DFT results

Formula  System  Functional  Remark  log₁₀ of the reaction probability per gas-surface collision at 300 °C, without blocking by the layer
the reaction Ir(CH2CHCHCH2)(Cp)* → Ir(CH2CHCCH2)(Cp)* + H* on Ir(111) precovered with 1.9 (Cp) per nm²  1.61 nm² cell  harmonic transition-state theory on rev-vdW-DF2  this method missed its lab check on clean surfaces' barriers; the layer has a lower arrangement that the search missed; any barrier to entering the layer is left out; may be too fast, as any rise to the separated fragments isn't counted  0.0
SiH(CH3)3(ads) → Si(CH3)3(ads) + H(ads) on Mo(110) at a F precoverage of 10.7 nm⁻²  1.12 nm² cell  harmonic transition-state theory on rev-vdW-DF2  this method missed its lab check on clean surfaces' barriers; the layer has a lower arrangement that the search missed; the layer rearranges into a higher form than its reference, and a lower one may exist; any barrier to entering the layer is left out; may be too fast, as any rise to the separated fragments isn't counted  0.0
reaction chd* → cyclo[CH2CHCHCHCHCH]* + H* on Rh(111) precovered with 1.9 (Cp) per nm²  1.57 nm² cell, chd: 1,3-cyclohexadiene  harmonic transition-state theory on RPBE//rev-vdW-DF2  any barrier to entering the layer is left out; may be too fast, as any rise to the separated fragments isn't counted  -7.7
the reaction (CH3)2NNH2* → CH3N(CH2)NH2* + H* on Ru(0001) precovered with 2.5 acac per nm²  1.59 nm² cell, acac: acetylacetonate  harmonic transition-state theory on optB88-vdW//rev-vdW-DF2  the same calculation in rev-vdW-DF2 missed its lab check on clean surfaces' barriers; any barrier to entering the layer is left out; may be too fast, as any rise to the separated fragments isn't counted  0.0
SiH3Cl(ads) → SiH2Cl(ads) + H(ads) on Me-amd-precovered (3.2 nm⁻²) Co/Si-terminated CoSi(100)  1.56 nm² cell, Me-amd: N,N'-dimethylacetamidinate  harmonic transition-state theory on optB88-vdW//rev-vdW-DF2  the same calculation in rev-vdW-DF2 missed its lab check on clean surfaces' barriers; the layer has a lower arrangement that the search missed; the surface itself rearranges; the layer rearranges into a higher form than its reference, and a lower one may exist  -0.2